PBE predicts that CsCl-type OsSi (sheared by +4.5% between the [110] and [001] axes) has a shear stress of 4.010 GPa.

rev-vdW-DF2 predicts that Ag$_5$Cu$_2$Al$_5$ (P3m1) (sheared by +1.5% between the [1-100] and [11-20] axes) has a shear stress of 0.071 GPa.

PBE predicts that PdAuSn8 (C222) (+1.12% shear strain between [001] and [100]) has a shear stress of 0.276 GPa.

PBE gives RhCuAl2 (Fm-3m) (+2.25% shear strain between [001] and [110]) (remark: doubtful) a shear stress of 2.033 GPa.